Simulation summary

SevenNet-l3i5 (machine-learned potential) gives WMoN2 (space group No. 187) (P-6m2-ordered, unlike-pair fraction 8%) a formation energy of -0.2 eV/atom.
DFT (PBE) gives zinc-blende silicon carbide (remark: doubtful: it includes the strain energy of another functional's geometry) a formation energy of -0.3 eV/atom. As measured, it has a formation enthalpy of -62.7 kJ/mol (3C, 298 K).
PET-MAD-S 1.6+D3(BJ) (machine-learned potential) gives BiGaSe2Te (space group R3m) a formation energy of -0.4 eV/atom.
DFT (PBEsol) gives AlBAsSb (space group No. 160) a formation energy of 0.1 eV/atom.
DFT (PBE) gives ZrReSi (space group P-62m) (remark: doubtful: it includes the strain energy of another functional's geometry) a formation energy of -0.8 eV/atom.
PET-OMat-S (machine-learned potential) gives Mg2LaPd9 (space group R-3m) a formation energy of -0.5 eV/atom.
PBE+U gives Rh2Eu2ErGe2 (space group No. 57) a formation energy of -0.7 eV/atom.
r2SCAN meta-GGA gives TiSi3O8 (space group No. 122) (I-4 ordering) a formation energy of -3.0 eV/atom.